1. α-GaN, substitutional Hg on the Ga site, charge +1, spin 1, about Cs symmetry, nucleus: Ga with 4 N at 1.93 to 1.94 Å, 1.94 Å from the atom with the most spin, mean of 2 alike: PBEsol on HSE06 geometries ⁶⁹Ga nuclear quadrupole coupling eQV_zz/h 7.55 MHz, ∫(ρ↑ − ρ↓) dV over the atom's Voronoi cell 0.000 electrons